When Cd1 Mg2 S3 (space group Cc, No. 9) is calculated with r2SCAN+rVV10, the lattice thermal conductivity along the a axis at 300 K from the Boltzmann transport equation with r2SCAN is 7.81 W/(m·K), the lattice contribution to the thermal conductivity along b at 300 K (Boltzmann transport, r2SCAN meta-GGA) is 6.67 W/(m·K), the c-axis lattice thermal conductivity at 300 K from the Boltzmann transport equation with r2SCAN is 8.16 W/(m·K), the Λ at κ_cum/κL = 0.5 (r2SCAN phonon BTE, 300 K) is 160.0 nm, the r2SCAN-BTE orientationally averaged lattice thermal conductivity at 300 K in the isotopically pure limit is 7.61 W/(m·K) and the r2SCAN BTE 4ph share of heat-carrying phonon scattering at T = 300 K is 12.0 %.